First-principles data

Compound & Symmetry & Theory & Remark & Formation energy [eV atom⁻¹] \\
\hline
TiCo5 & Cm & DFT (LDA) & doubtful: it includes the strain energy of another functional's geometry & -0.11 \\